DFT-LDA predicts that a neutral Zn-on-Mg antisite (site 2 of 2) in Mg2Zn4S5Se (Cm) (36-atom cell, from the pure elements) (remark: doubtful: it includes the strain energy of another functional's geometry) has a formation energy E_f of 1.46 eV.
r2SCAN meta-GGA gives TiPdZnAl (F-43m, #216) a N(E) within ~0.2 eV of EF of 0.468 states/eV per atom and an avg. Fermi velocity vF of 4.325 10⁵ m/s.
PBEsol+DMFT gives S-site P (PS) (next to 2 Sn and 1 Ti) in ZrTiSn2S8 (P2/m, #10) (substituted fraction x = 1/16) a maximum dynamically screened moment of a d shell in the paramagnetic state of 0.031 μ_B and a maximum short-time (τ = 0) d-shell moment of 1.437 μ_B.
HSE06 hybrid DFT predicts that Nb4GeC2Sb (P-6m2, #187) has a calculated Eg of 0.00 eV.
r2SCAN meta-GGA predicts that Cd4Te3Se (P-43m, #215) has an average electron effective mass of 0.09 m_e.
HSE06 hybrid DFT gives CaZrP(1 0 0) (P4/nmm, #129) (18.5 Å thin film) a WF of 3.46 eV.
PBE0 gives SnPb3Se2Te2 (Fmm2, #42) (remark: doubtful: it includes the strain energy of another functional's geometry) an enthalpy of mixing ΔH_mix from the Pmm2 end members Pb2SeTe and Sn2SeTe of -9.059 meV/atom.
r2SCAN meta-GGA predicts that the (101) surface of Rb2Hg2SnI4 (I4/mmm) (6.3 Å film) has an E_vac − E_VBM of 4.68 eV.
RPA@r2SCAN gives Ga4As3N (Pm-3m, #221) an enthalpy of mixing ΔH_mix from the Fm-3m end members GaN and GaAs of 369.2 meV/atom.
rVV10 gives a 2D slab of CrPO5 (P4/n, #85) (2 layers thick) a largest local magnetic moment (spin contribution) of 0.789 μ_B.
r2SCAN+D3(BJ) gives Al substituting for Ga (site 3 of 4) in Ga4SeS3 (P-6m2) (1 in 32) a substitutional energy of -0.54 eV.
DFT-LDA predicts that Pd3AuSb8(0001) (R-3, #148) (3.8 Å thin film) has a WF of 4.54 eV.